BeAg2GeSe4 (Aem2, orthorhombic) / HSE06 / calculated electronic band gap: 0.00 eV
Sc3TeS2 (P-3m1, trigonal) / HSE06+D3(BJ) / density of states within about 0.4 eV of the Fermi energy: 0.418 states/eV per atom
Mg4Pb3S6Se (R3m, rhombohedral) / r2SCAN / average electron effective mass: 0.83 mₑ
GaBiSe2Te (P3m1), +1.6% biaxial strain in the (0001) plane, other dimensions held / HSE06+D3(BJ) (remark: doubtful) / calculated electronic band gap: 0.21 eV
Y2OsNiGe4 (Amm2, orthorhombic) / HSE06 / cell volume per atom: 18.5 Å3/atom
Co3Si (P6_3/mmc, hexagonal) / PBEsol / E_form: -0.30 eV atom⁻¹
CsTlCu2Cl4 (I222, orthorhombic) / PET-MAD-S 1.6+D3(BJ) (machine-learned potential) / E_form: -1.16 eV atom⁻¹
Zr2ScFe2Cu (I4mm, tetragonal), +2.4% biaxial strain in the (110) plane / r2SCAN / density of states within about 0.4 eV of the Fermi energy: 0.599 states/eV per atom / E(ε) − E(0): 14.33 meV/atom / half-trace of the in-plane stress tensor (compression negative): 5.906 GPa
KTlZn2Bi2 (P-3m1, trigonal) / PBEsol / E_form: -0.07 eV atom⁻¹
ordered MnGe0.5Sn0.5 (P4/mmm, tetragonal), on the lattice of Mn2GeAl / PBEsol / density of states within about 0.2 eV of the Fermi energy: 0.882 states/eV per atom / Fermi velocity averaged over the Fermi surface: 2.906 10⁵ m/s / near-E_F spin polarization: -52.01 % / largest local spin magnetic moment μ_spin: 0.745 μ_B / E_MCA (positive: easy axis, negative: easy plane): 0.004 meV/atom / MAE per unit volume (positive for easy-axis anisotropy): 0.052 MJ/m³
Ti2AlN (P6_3/mmc, hexagonal), -1.6% uniaxial strain along [0001] / r2SCAN / ⟨ε_⊥⟩: 0.372 %
NiAg3 (P4/nmm, tetragonal) / PBEsol (remark: doubtful: the differences between the cells may be largely numerical noise or rounding) / E_MCA (positive: easy axis, negative: easy plane): -0.005 meV/atom / MAE per unit volume (positive for easy-axis anisotropy): -0.058 MJ/m³
NbSi2C3 (P3m1, trigonal) / SevenNet-0 (machine-learned potential) / E_form: -0.14 eV atom⁻¹
Sn6Al2PN (C2/m, monoclinic) / PBEsol / E_form: 0.21 eV atom⁻¹
Ba2MgZnAs4 (I-4m2) / rVV10 (remark: doubtful: it includes the strain energy of another functional's geometry) / E_form: -0.76 eV atom⁻¹
CI4 (I-42m, tetragonal) / LDA+SOC / average electron effective mass: 0.96 mₑ